Computed values

According to HISS, a (100)-oriented surface of RbAgO2 (space group Cmcm) (slab thickness = 7.0 Å) has an E_vac − E_CBM of 2.72 eV. At the r2SCAN+D4 level, an isolated sheet of SbSeCl (space group R-3m) (layer count 5) (remark: doubtful) shows an E_vac − E_CBM of 5.37 eV. At the DFT (LDA) level, a (100)-oriented surface of LaZnPO (space group P4/nmm) (slab thickness = 12.0 Å) shows an E_vac − E_CBM of 3.01 eV. According to HLE17, a (010)-oriented surface of Ba2CaMoO6 (space group C2/m) (slab thickness = 5.9 Å) has an E_vac − E_CBM of 3.61 eV. According to HISS, a (010)-oriented surface of Ta2SnO6 (space group C2/m) (slab thickness = 3.8 Å) has an E_vac − E_CBM of 3.25 eV. According to vdW-DF-C09, a (110)-oriented surface of lead hexafluorozirconate (PbZrF6) (space group Cmme) (slab thickness = 6.2 Å) has an E_vac − E_CBM of 2.91 eV. According to MS1, a (100)-oriented surface of hafnium oxide (HfO2) (space group Pmn2_1) (slab thickness = 3.4 Å) has an E_vac − E_CBM of 2.82 eV. Experimentally, HfO2 (phase not stated) has an electron affinity of 2.5 eV. According to DFT (r2SCAN), a (101)-oriented surface of Ba3Lu2O6 (space group I4/mmm) (slab thickness = 8.4 Å) has an E_vac − E_CBM of 1.15 eV.